DFT results

* orthorhombic Au4 Y2 Zn5 (space group Fmmm): r²SCAN lattice constant a 5.312 Å, lattice constant b 9.044 Å, lattice constant c 17.23 Å